First-principles data

At the r²SCAN+rVV10, at 0 K, by one route level, La3GaO6 (Cmc21, No. 36) shows a spontaneous polarisation of 30.5 μC/cm².